hexagonal LiSnCl3 (P6_3) by HSE06 => calculated least direct gap 4.46 eV
orthorhombic NaScSn (Pnma) by PBE => calculated least direct gap 0.60 eV
orthorhombic SrMn2O4 (Ama2) by r2SCAN+U+rVV10 => calculated least direct gap 1.49 eV
orthorhombic MgS2 (Pnnm) by HSEsol => calculated least direct gap 2.99 eV, density 2.58 g/cm³
SrNiF6 (R-3m) by HSE06 => calculated least direct gap 3.92 eV
Mg(ClO4)2 (C2/m) by HSE06 => calculated least direct gap 7.92 eV
rhombohedral TmLuS3 (R3) by HSE06 (remark: 4f levels left out) => calculated least direct gap 3.55 eV
tetragonal KAuSe2 (P4/mbm) by r²SCAN => calculated least direct gap 1.33 eV
tetragonal Na4SrSI4 (I4/mmm) by HSE06 => calculated least direct gap 4.19 eV
rhombohedral Sr3CdO4 (R-3m) by HSE06 => calculated least direct gap 3.98 eV
tetragonal AcOBr (P4/nmm) by HSE06 => calculated least direct gap 5.50 eV, density 7.63 g/cm³, energy above competing phases -165 meV/atom [lab value: density = 7.89 g/cm³ (PbFCl type, X-ray density from lattice constants, X-ray diffraction)]
monoclinic Li7Ag5Se6 (C2) by HSE06 => calculated least direct gap 1.84 eV